Simulation summary

- gallium hafnium nitride (GaHfN) (R-3m): r2SCAN meta-GGA density 9.33 g/cm³, energy above competing phases 174 meV/atom, cohesive energy 5.77 eV/atom, states at Fermi level 0.25 per eV per atom
- PdTe4 (Pmna): r2SCAN+rVV10 density 7.29 g/cm³, energy above competing phases 69 meV/atom, cohesive energy 3.03 eV/atom, states at Fermi level 0.38 per eV per atom
- yttrium scandium telluride (YScTe3) (P2/m): r2SCAN+rVV10 density 5.35 g/cm³, energy above competing phases 11 meV/atom, cohesive energy 4.77 eV/atom
- Mg-Ru-In compound Mg3Ru2In5 (P2_1): r2SCAN meta-GGA density 7.19 g/cm³, energy above competing phases 94 meV/atom, cohesive energy 3.07 eV/atom, states at Fermi level 0.36 per eV per atom
- bismuth platinum titanium oxide (BiPtTiO6) (C2): r2SCAN+rVV10 density 8.73 g/cm³, energy above competing phases 75 meV/atom, cohesive energy 5.13 eV/atom
- nickel indium oxide (NiIn2O5) (P4_2/mbc): r2SCAN+U density 6.65 g/cm³, energy above competing phases 86 meV/atom
- YMgRh3Zn (R3m): r2SCAN meta-GGA density 8.08 g/cm³, energy above competing phases 40 meV/atom, cohesive energy 4.52 eV/atom, states at Fermi level 0.80 per eV per atom
- praseodymium gadolinium oxide (Pr5GdO8) (P3m1): r2SCAN meta-GGA density 6.71 g/cm³, energy above competing phases 36 meV/atom
- Be3Bi2P4 (P1): r2SCAN+rVV10 density 5.22 g/cm³, energy above competing phases 69 meV/atom, cohesive energy 3.66 eV/atom, states at Fermi level 0.06 per eV per atom
- aluminum tantalum tungsten oxide (AlTaWO7) (P-1): r2SCAN+rVV10 density 6.72 g/cm³, energy above competing phases 110 meV/atom, cohesive energy 6.82 eV/atom
- V2ZnSi3 (P1): r2SCAN meta-GGA density 5.41 g/cm³, energy above competing phases 61 meV/atom, cohesive energy 4.49 eV/atom, states at Fermi level 0.46 per eV per atom
- Fe-Co-Pd-Be compound FeCoPd14Be16 (Fm-3m): r2SCAN meta-GGA density 8.43 g/cm³, energy above competing phases 17 meV/atom, cohesive energy 4.51 eV/atom, states at Fermi level 0.17 per eV per atom
- sodium molybdenum nitride (Na3MoN3) (Cmc2_1): r2SCAN meta-GGA density 3.22 g/cm³, energy above competing phases -52 meV/atom, cohesive energy 3.86 eV/atom
- molybdenum carbide (Mo4C) (P4/mmm): r2SCAN meta-GGA density 9.49 g/cm³, energy above competing phases 198 meV/atom, cohesive energy 5.91 eV/atom, states at Fermi level 0.85 per eV per atom
- Sm2PdGeRu2O12 (P312): r2SCAN+rVV10 density 6.48 g/cm³, energy above competing phases 13 meV/atom
- c-boron phosphide: r2SCAN+rVV10 density 2.98 g/cm³, energy above competing phases -305 meV/atom, cohesive energy 5.42 eV/atom [measured: density = 2.9 g/cm³ (cubic, 298 K), cohesive energy = 5.04 eV per atom (heats of formation)]
- Co3AsP (P2_1/m): r2SCAN+rVV10 density 8.12 g/cm³, energy above competing phases 151 meV/atom, cohesive energy 4.54 eV/atom, states at Fermi level 0.34 per eV per atom
- nickel indium oxide (NiInO3) (P31c): r2SCAN+U density 6.68 g/cm³, energy above competing phases 47 meV/atom
- BiAl2O5 (P21/m): r2SCAN+rVV10 density 6.48 g/cm³, energy above competing phases 64 meV/atom, cohesive energy 5.52 eV/atom
- ScAlO3 (scandium aluminate) (P6_3/mmc): r2SCAN+U density 3.85 g/cm³ [measured: ScAlO3 (perovskite, Pnma): density = 4.28 g/cm³]
- Ag2Hg2GeO5 (P2_1): r2SCAN+rVV10 density 8.45 g/cm³, energy above competing phases 47 meV/atom, cohesive energy 3.37 eV/atom
- ZrSnSiO6 (P-31c): r2SCAN+rVV10 density 5.85 g/cm³, energy above competing phases 245 meV/atom, cohesive energy 6.21 eV/atom
- yttrium iron sulfide (Y2FeS4) (Pnma): r2SCAN+rVV10 density 4.16 g/cm³, energy above competing phases 68 meV/atom, cohesive energy 5.52 eV/atom
- BaIn2BiSb (P2/m): r2SCAN+rVV10 density 6.43 g/cm³, cohesive energy 3.16 eV/atom